Simulation summary

CuLaO2 (space group P63/mmc, #194), -0.5% (0001) biaxial strain | PET-MAD-S 1.6 (machine-learned potential) | E(ε) − E(0) 0.445 meV atom⁻¹ | average in-plane stress (tensile positive) -0.794 GPa
ordered Sn0.4Ge0.2Si0.4 (space group R-3m, #166), +0.8% (0001) biaxial strain | DFT-HSE06 | E(ε) − E(0) 1.428 meV atom⁻¹ | average in-plane stress (tensile positive) 1.105 GPa
Pt2Te (space group P63/mmc, #194), +4.5% [1-100] uniaxial strain | CHGNet 0.3.0 (machine-learned potential) | E(ε) − E(0) 5.913 meV atom⁻¹ | uniaxial stress σ (positive in tension) 1.994 GPa
rubidium hydrogen sulfide (RbHS) (space group Cmcm, #63), -1% (001) biaxial strain | DFT (LDA) | E(ε) − E(0) 0.435 meV atom⁻¹ | average in-plane stress (tensile positive) -0.258 GPa
Ac2YTl3Te6 (space group C2/m), +2% biaxial strain in the (010) plane | DFT-PBEsol | E(ε) − E(0) 5.237 meV atom⁻¹ | average in-plane stress (tensile positive) 1.113 GPa
zinc telluride (ZnTe) (space group P6422, #181), +2.25% [0001]/[1-100] shear strain | bond-order (force field) (remark: doubtful: it relaxed to a cell whose proportions differ from the given one's by over 8%) | E(ε) − E(0) 1.018 meV atom⁻¹ | tangential stress 0.583 GPa
CoLaP (space group I41md, #109), +0.8% (001) biaxial strain | PET-OMat-S (machine-learned potential) | E(ε) − E(0) 1.176 meV atom⁻¹ | average in-plane stress (tensile positive) 1.222 GPa
BaBr5SbSr3 (space group Imm2, #44), -0.8% (010) biaxial strain | DFT-PBEsol | E(ε) − E(0) 0.767 meV atom⁻¹ | average in-plane stress (tensile positive) -0.429 GPa
ordered In0.5Ga0.5YN2 (space group R3m, #160), +3.6% [11-20] uniaxial strain | DFT-PBEsol | E(ε) − E(0) 6.805 meV atom⁻¹ | uniaxial stress σ (positive in tension) 3.665 GPa
ordered Ga0.5Al0.5As0.5Sb0.5 (space group R3m, #160), -3% (0001) biaxial strain, out-of-plane dimension fixed | LAK | E(ε) − E(0) 22.20 meV atom⁻¹ | average in-plane stress (tensile positive) -4.830 GPa
Ga4AlP3As2 (space group R3m), +3% biaxial strain in the (10-10) plane | GFN1-xTB (tight binding) | E(ε) − E(0) 15.23 meV atom⁻¹ | average in-plane stress (tensile positive) 3.437 GPa
rutile stannic oxide (space group P42/mnm, #136), +2.4% (110) biaxial strain | rigid-ion Morse (force field) | E(ε) − E(0) 20.62 meV atom⁻¹ | average in-plane stress (tensile positive) 10.93 GPa
magnesium selenate (MgSeO4) (space group I-4, #82), -0.75% (001) biaxial strain | DFT-PBEsol | E(ε) − E(0) 0.100 meV atom⁻¹ | average in-plane stress (tensile positive) -0.112 GPa
In2N3Sc (space group P3m1, #156), +2% (0001) biaxial strain | DFT-PBEsol | E(ε) − E(0) 9.787 meV atom⁻¹ | average in-plane stress (tensile positive) 5.156 GPa
CGa2S (space group I-42d, #122), -3.6% (100) biaxial strain, out-of-plane dimension fixed | PET-OMAD-S (machine-learned potential) | E(ε) − E(0) 34.31 meV atom⁻¹ | average in-plane stress (tensile positive) -10.55 GPa
ordered Sc0.5Al0.5N (space group R3m, #160), -1% (11-20) biaxial strain | DFT-PBEsol | E(ε) − E(0) 2.583 meV atom⁻¹ | average in-plane stress (tensile positive) -3.209 GPa
CuHfSi2 (space group P4/nmm, #129), -1.2% (001) biaxial strain | PET-OMat-S (machine-learned potential) | E(ε) − E(0) 3.778 meV atom⁻¹ | average in-plane stress (tensile positive) -3.220 GPa
HgLi2Se2SiTe2 (space group Fmm2, #42), +1.2% [010]/[100] shear strain | DFT-PBEsol | E(ε) − E(0) 0.097 meV atom⁻¹ | tangential stress 0.098 GPa
Al2InNP2 (space group I-4m2, #119), -4.5% [001] uniaxial strain | MACE-MPA-0 (machine-learned potential) | E(ε) − E(0) 7.795 meV atom⁻¹ | uniaxial stress σ (positive in tension) -3.052 GPa
In2MgO6Zn2 (space group R3m, #160), -1% (11-20) biaxial strain | MACE-MPA-0 (machine-learned potential) | E(ε) − E(0) 1.351 meV atom⁻¹ | average in-plane stress (tensile positive) -1.621 GPa
SnSi5 (space group I-4m2), +1.5% uniaxial strain along [001] | WC | E(ε) − E(0) 1.595 meV atom⁻¹ | uniaxial stress σ (positive in tension) 1.524 GPa
BaAsF (space group Cmcm), +2% biaxial strain in the (001) plane, other dimensions held | rev-vdW-DF2 | E(ε) − E(0) 6.166 meV atom⁻¹ | average in-plane stress (tensile positive) 1.916 GPa
CdZn3Se4 (space group P-4m2), -0.75% biaxial strain in the (110) plane | CHGNet 0.3.0 (machine-learned potential) | E(ε) − E(0) 0.416 meV atom⁻¹ | average in-plane stress (tensile positive) -0.337 GPa
NbIrSn (space group F-43m), -0.8% biaxial strain in the (001) plane | DFT-PBEsol | E(ε) − E(0) 2.480 meV atom⁻¹ | average in-plane stress (tensile positive) -2.265 GPa